Computed values

[r2SCAN+rVV10] pristine Rh(111), surface Rh atom (bonded to 9 Rh, and to Cl of the adsorbate; level with the adsorbate-free surface's top heavy atom; one of 6 alike) beside the adsorbed product of the step TiCl3* → TiCl2* + Cl* (earlier: TiCl4 dissociates at its bond to Cl), surface coverage 1.01 nm⁻² (remark: the product may have lower forms): length of the shortest rhodium–rhodium bond = 2.62 Å, length of the longest rhodium–rhodium bond = 2.73 Å, Rh(surface)-Cl(adsorbate) bond distance = 2.44 Å